## amorphous ternary oxide containing gallium and zinc in a mole ratio of 1 to 2, O atom (bonded to 2 Ga and 2 Zn; 2.75 Å from the defect) at an O vacancy (charge 0; the missing O was bonded to 1 Ga and 2 Zn; nearest metals Ga at 1.5 Å, Zn at 1.5 Å, Zn at 1.9 Å, Ga at 3.0 Å and Zn at 3.3 Å)
r²SCAN results
remark: such values missed their lab check; a learned potential made the glass
quadrupole coupling C_Q of ¹⁷O: 2.79 MHz
field-gradient asymmetry η: 0.49

## amorphous ternary oxide containing gallium and zinc in a mole ratio of 5 to 1, O atom (bonded to 2 Ga and 1 Zn; 2.30 Å from the defect) at an O vacancy with one H 4.0 Å away (charge +1; as H on metal; the missing O was bonded to 3 Ga; the metals nearest to the vacant site are Ga at 1.7 Å, Ga at 2.1 Å, Ga at 2.4 Å, Ga at 3.0 Å and Ga at 3.4 Å)
HSE06 on r2SCAN geometries results
remark: such values missed their lab check; a learned potential made the glass; includes a lasting rearrangement of the glass
quadrupole coupling C_Q of ¹⁷O: 6.42 MHz

## amorphous ternary oxide containing indium and zinc in a mole ratio of 1 to 2, O atom (bonded to 2 In and 2 Zn; 3.19 Å from the defect) at interstitial H (charge -1; as H on metal; nearest metals Zn at 1.7 Å, Zn at 1.8 Å, In at 2.9 Å, Zn at 3.0 Å and Zn at 3.2 Å)
HSE06 on r2SCAN geometries results
remark: such values missed their lab check; a learned potential made the glass; usually not the lowest form at this charge
quadrupole coupling C_Q of ¹⁷O: -2.67 MHz

## amorphous oxide with a metal composition of In:Ga:Zn = 5:1:6, O atom (bonded to 2 In and 2 Zn at 1.99 to 2.27 Å), pristine structure from quench run 7
r²SCAN results
remark: such values missed their lab check; a learned potential made the glass
quadrupole coupling C_Q of ¹⁷O: -2.98 MHz
field-gradient asymmetry η: 0.81

## amorphous In-Ga oxide (In:Ga = 1:2), O atom (bonded to 1 In and 2 Ga; 3.61 Å from the defect) at interstitial H (charge -1; as H on metal; nearest metals In at 1.9 Å, In at 2.0 Å, Ga at 3.2 Å, Ga at 3.2 Å and In at 3.5 Å)
LAK on r2SCAN geometries results
remark: such values missed their lab check; a learned potential made the glass; usually not the lowest form at this charge; includes a lasting rearrangement of the glass
quadrupole coupling C_Q of ¹⁷O: 5.02 MHz

## amorphous Ga2O3, O atom (bonded to 3 Ga at 1.88 to 1.94 Å) (the lower in coupling of 2 such), defect-free, quenched sample 7
r²SCAN results
remark: such values missed their lab check; a learned potential made the glass
quadrupole coupling C_Q of ¹⁷O: 6.02 MHz
field-gradient asymmetry η: 0.08

## amorphous Ga-Zn oxide (Ga:Zn = 1:5), O atom (bonded to 4 Zn; to 3 Zn without the defect; 3.35 Å from the defect) at interstitial H (charge -1; as a hydroxyl; nearest metals Zn at 2.4 Å, Zn at 2.5 Å, Zn at 2.5 Å, Zn at 2.8 Å and Zn at 3.1 Å)
LAK on r2SCAN geometries results
remark: such values missed their lab check; a learned potential made the glass; it may ionize in a larger cell; metals trap two of the electrons, and in HSE06 such forms are almost never as stable as charge +1
quadrupole coupling C_Q of ¹⁷O: 1.79 MHz

## amorphous oxide with a metal composition of In:Ga:Zn = 2:3:1, O atom (bonded to 3 Ga at 1.82 to 1.96 Å), pristine structure from quench run 5
HSE06 on r2SCAN geometries results
remark: such values missed their lab check; a learned potential made the glass
quadrupole coupling C_Q of ¹⁷O: 4.45 MHz

## amorphous ternary oxide containing indium and zinc in a mole ratio of 2 to 1, O atom (bonded to 3 In and 1 Zn; 2.90 Å from the defect) at an O vacancy holding one H (charge -1; as H on metal; the missing O was bonded to 3 In and 1 Zn; nearest metals In at 1.8 Å, In at 2.3 Å, Zn at 2.7 Å, In at 3.7 Å and In at 3.8 Å)
r²SCAN results
remark: such values missed their lab check; a learned potential made the glass; it may ionize in a larger cell; metals trap two of the electrons, and in HSE06 such forms are almost never as stable as charge +1; the sign means little, as η is near 1
quadrupole coupling C_Q of ¹⁷O: 1.38 MHz
field-gradient asymmetry η: 0.91

## amorphous In-Ga-Zn oxide (In:Ga:Zn = 5:1:3), O atom (bonded to 2 In and 1 Ga; 2.61 Å from the defect) at an O vacancy holding one H (charge -1; as H on metal; the missing O was bonded to 4 In; nearest metals In at 1.8 Å, In at 1.9 Å, In at 2.1 Å, In at 2.8 Å and Ga at 3.7 Å)
r²SCAN results
remark: such values missed their lab check; a learned potential made the glass; it may ionize in a larger cell; metals trap two of the electrons, and in HSE06 such forms are almost never as stable as charge +1
quadrupole coupling C_Q of ¹⁷O: 5.74 MHz
field-gradient asymmetry η: 0.61

## amorphous ternary oxide containing indium and gallium in a mole ratio of 1 to 1, O atom (bonded to 1 In and 2 Ga; 3.46 Å from the defect) at interstitial H (charge +1; as a hydroxyl; nearest metals Ga at 2.4 Å, Ga at 2.4 Å, In at 2.8 Å, In at 2.9 Å and Ga at 3.0 Å)
HSE06 on r2SCAN geometries results
remark: such values missed their lab check; a learned potential made the glass; includes a lasting rearrangement of the glass
quadrupole coupling C_Q of ¹⁷O: 6.66 MHz

## amorphous oxide with a metal composition of In:Ga:Zn = 4:1:1, O atom (bonded to 4 In at 2.14 to 2.28 Å), pristine structure from quench run 7
r²SCAN results
remark: such values missed their lab check; a learned potential made the glass
quadrupole coupling C_Q of ¹⁷O: -2.29 MHz
field-gradient asymmetry η: 0.86

## amorphous Ga-Zn oxide (Ga:Zn = 1:1), O atom (bonded to 1 Ga and 2 Zn; 3.14 Å from the defect) at interstitial H (charge -1; as H on metal; nearest metals Zn at 1.6 Å, Zn at 1.7 Å, Ga at 3.2 Å, Ga at 3.2 Å and Ga at 3.5 Å)
LAK on r2SCAN geometries results
remark: such values missed their lab check; a learned potential made the glass; usually not the lowest form at this charge; includes a lasting rearrangement of the glass
quadrupole coupling C_Q of ¹⁷O: 4.53 MHz

## amorphous ternary oxide containing gallium and zinc in a mole ratio of 2 to 1, O atom (bonded to 1 Ga and 2 Zn; 1.66 Å from the defect) at interstitial H (charge +1; as a hydroxyl; nearest metals Ga at 2.4 Å, Zn at 2.5 Å, Ga at 2.5 Å, Ga at 2.6 Å and Zn at 3.3 Å)
HSE06 on r2SCAN geometries results
remark: such values missed their lab check; a learned potential made the glass; the sign means little, as η is near 1
quadrupole coupling C_Q of ¹⁷O: -3.90 MHz

## amorphous ternary oxide containing indium and gallium in a mole ratio of 1 to 5, O atom (bonded to 3 Ga; 3.05 Å from the defect) at interstitial H (charge -1; as a hydroxyl; nearest metals Ga at 2.3 Å, Ga at 2.5 Å, Ga at 2.6 Å, Ga at 2.7 Å and Ga at 2.7 Å)
r²SCAN results
remark: such values missed their lab check; a learned potential made the glass; metals trap two of the electrons, and in HSE06 such forms are almost never as stable as charge +1; includes a lasting rearrangement of the glass
quadrupole coupling C_Q of ¹⁷O: 6.19 MHz
field-gradient asymmetry η: 0.34

## amorphous InGaZnO<sub>4</sub> cooled from the melt at 3 K/ps, O atom (bonded to 2 In and 2 Zn; 3.08 Å from the defect) at an O vacancy with one H 3.4 Å away (charge -1; as H on metal; the missing O was bonded to 2 Ga and 2 Zn; the metals nearest to the vacant site are Zn at 1.3 Å, Zn at 1.6 Å, Ga at 2.3 Å, In at 2.8 Å and Ga at 3.2 Å)
HSE06 on r2SCAN geometries results
remark: such values missed their lab check; a learned potential made the glass; it may ionize in a larger cell; metals trap two of the electrons, and in HSE06 such forms are almost never as stable as charge +1; the sign means little, as η is near 1
quadrupole coupling C_Q of ¹⁷O: -2.75 MHz